First-principles data

MgSc2Al (Fm-3m); PW91; density of states within about 0.2 eV of the Fermi level 0.685 states/eV per atom; mean Fermi velocity 3.100 10⁵ m/s
SnRuSr2O6 (C2/m, monoclinic); r2SCAN+rVV10; density of states within about 0.2 eV of the Fermi level 0.427 states/eV per atom; spin polarisation near the Fermi level -99.99 %; largest spin moment on one atom 1.488 μB
AlPd5I2, nanosheet, uniaxial ΔL/L0 = +1.5% along the in-plane direction orthogonal to a shortest lattice vector; PBE (remark: doubtful); density of states within about 0.2 eV of the Fermi level 0.340 states/eV per atom
PaN (Fm-3m); rev-vdW-DF2; density of states within about 0.2 eV of the Fermi level 0.644 states/eV per atom
NbMoN2 (P4/mmm, tetragonal); SCAN; density of states within about 0.2 eV of the Fermi level 0.585 states/eV per atom; mean Fermi velocity 5.747 10⁵ m/s
Ni2SrGe2 (I4/mmm, tetragonal); vdW-DF-cx; density of states within about 0.2 eV of the Fermi level 0.648 states/eV per atom
WHfS4, sheet; PW91; density of states within about 0.2 eV of the Fermi level 0.533 states/eV per atom
ordered Mn3Si0.5Sn0.5C (P4/mmm, tetragonal); r²SCAN; density of states within about 0.2 eV of the Fermi level 0.791 states/eV per atom; spin polarisation near the Fermi level -34.64 %; largest spin moment on one atom 2.675 μB